First-principles data

At the GGA-PBEsol level, the neutral Pd vacancy (V_Pd) (8-fold site) in NaYPd10 (space group No. 191) (supercell size: 36 atoms) shows an average nearest-neighbor outward relaxation at the defect site of -0.099 angstrom and a maximum host-atom displacement of 0.176 angstrom.
According to GGA-PBE, the neutral O vacancy (V_O) (site 3 of 3) in ditantalum pentoxide (space group No. 55) (supercell size: 28 atoms) has an average nearest-neighbor outward relaxation at the defect site of -0.236 angstrom and a maximum host-atom displacement of 0.469 angstrom.